Computed values

Cs₂CoClF₅ in I4mm was studied in LDA+U (remark: doubtful: it includes the strain energy of another functional's geometry), where its energy of mixing from Cs2CoF6 and Cs2CoCl6 in the Fm-3m structure equals 35.71 meV/atom.